Q: What does RPBE give for a Co monomer on a pseudomorphic Ni monolayer supported on Co(0001) (remark: the added element's arrangement is assumed)?
A: The shortest interatomic distance to Ni at the top of the lowest hopping barrier is 2.27 Å, the height above the topmost atom of the clean surface at the saddle point of the lowest-barrier hop is 1.80 Å, the Bader charge at the transition state of the lowest-barrier hop is 0.17 e and the abs(ms) of the adatom from Hirshfeld partitioning, saddle point of the lowest-barrier hop is 2.22 μ_B.

Q: What does B2GP-PLYP-D3(BJ)//ωB97X-D3(BJ) give for dissociative ionization of gas-phase AsF3 by electron impact to give AsF2⁺ + F + 2e⁻ (remark: not checked against measurements)?
A: The thermochemical threshold at 0 K is 13.98 eV.

Task: estimate the HISS result for interstitial F in amorphous In-Ga-Zn oxide (In:Ga:Zn = 3:1:2) (at a site where it rests at charge -1 as a fluoride ion, with F bonded to Zn at 1.96 Å, In at 2.20 Å, In at 2.54 Å, Fermi level at the conduction band minimum, against ½F2) (remark: a learned potential made the glass; not checked against measurements; one site in one model).
Answer: defect formation energy, q = -1 -3.79 eV

Q: What does scalar-relativistic r2SCAN give for an isolated pair of neutral La and Hg atoms (lowest electronic state found, spin-unrestricted)?
A: The ⟨S²⟩ value at R = 0.4 Å is 0.76, the ⟨S²⟩ value at R = 0.45 Å is 0.76, the ⟨S²⟩ value at R = 0.5 Å is 0.75, the ⟨S²⟩ value at R = 0.6 Å is 0.75, the ⟨S²⟩ value at R = 0.7 Å is 3.76 and the ⟨S²⟩ value at R = 0.8 Å is 3.80.

Q: What does HSE06 (relaxed in HSE06) give for substitutional N on the O site in amorphous In-Zn-O (In:Zn = 2:1) (at an O site originally bonded to Zn at 1.96 Å, Zn at 2.04 Å, In at 2.13 Å, In at 2.20 Å) (remark: a learned potential made the glass; not checked against measurements, and a related check on crystals missed; the RPA puts such levels lower in energy; one site in one model)?
A: The (+1/−1) CTL below the CBM is 0.66 eV.

Q: What does r2SCAN ΔSCF on r2SCAN+rVV10 geometries give for a C atom (in a molecule with no bond to the surface; bonded to 3 H and C) of intact adsorbed BuOH on amorphous SiO2 with 4.1 OH per nm² (coverage 0.69 per nm²) (remark: not checked against measurements; one small patch, and a learned potential made the glass; the surface is metastable, as it has a lower form)?
A: The core-level C 1s binding-energy shift (relative to C bonded to 3 H and C in gaseous BuOH) is -0.99 eV, the initial-state part of the C 1s shift (relative to C bonded to 3 H and C in gaseous BuOH) is -0.06 eV and the final-state (screening) part of the C 1s shift (relative to C bonded to 3 H and C in gaseous BuOH) is -0.93 eV.

Q: What does ωB97M-V/SMD//B3LYP-D4 give for the aqueous cleavage of the Si-O bond of Si(OH)2F-OSiH3 (a cluster model of SiO2) by OH⁻ (2 further explicit waters, etchant at 1 mol/L, associative path) (remark: this method missed its lab check; the change with temperature is unreliable)?
A: The overall free-energy barrier ΔG‡ (80 °C, largest climb from the reactants or any earlier minimum) is 57.9 kJ/mol and the common logarithm of the transition-state theory (TST) rate per bond per second in 1 molar etchant at 80 °C is 4.3.

Q: What does r²SCAN give for PtAl2 (Fm-3m) (fluorite-type structure, in tension along [110], other stresses relaxed) (remark: this method missed its lab check; in r2SCAN an instability sets in before the peak; the crystal gives way abruptly)?
A: The theoretical tensile strength, taken at the first true-stress peak is 25.3 GPa.